Calculated properties

Compound  Space group  Method  Result
monoclinic K3USb2Se6  C2/m  r²SCAN+rVV10  m_h* along b 30 m₀; hole effective mass along the a axis 36 m₀
tetragonal TlPdPS4  I4/mcm  r²SCAN+rVV10  effective mass of holes in the a–b plane 0.54 m₀; m_h* (∥ c) 1.4 m₀
monoclinic Ac2N2Se  C2/c  r²SCAN  m_h* along b 0.33 m₀; hole effective mass at 21° from [10−1] 1.7 m₀; hole effective mass at 19° from [101] 7.9 m₀
monoclinic Rb4Ba2SnP4  Cc  r²SCAN+rVV10  m* of holes at 24° from the c-axis 1.8 m₀; m_h* along b 1.8 m₀; hole effective mass at 10° from [101] 2.7 m₀
triclinic C12H12CuN8  P-1  r²SCAN+rVV10  effective mass of holes at 20° to the a-axis 6.1 m₀; hole effective mass at 10° from [101] 14 m₀; m_h* (12° from b*) 42 m₀
Ni2In-type Rb2S  P63/mmc  r²SCAN+rVV10  effective mass of holes in the a–b plane 1.9 m₀; m_h* (∥ c) 0.50 m₀
orthorhombic CsLaTeCl2  Cmcm  r²SCAN+rVV10  hole effective mass along the a axis 7.2 m₀; m_h* (∥ c) 8.2 m₀; m_h* along b 47 m₀
orthorhombic CuVS3  Pnma  r²SCAN  hole effective mass along the a axis 0.85 m₀; m_h* along b 0.94 m₀; m_h* (∥ c) 3.1 m₀
monoclinic CsBaF3  C2/c  r²SCAN  hole effective mass along [10−1] 1.9 m₀; m_h* along b 5.7 m₀; hole effective mass along [101] 5.9 m₀
Na3U2PuN6  C2/m  r²SCAN  hole effective mass at 23° from [101] 23 m₀
monoclinic NaPH2  C2/c  r²SCAN  hole effective mass along [10−1] 0.50 m₀; m_h* along b 1.9 m₀; hole effective mass at 2° from [101] 2.2 m₀
rhombohedral Y2H4Se  R-3m  r²SCAN  effective mass of holes in the a–b plane 0.12 m₀; m_h* (∥ c) 1.8 m₀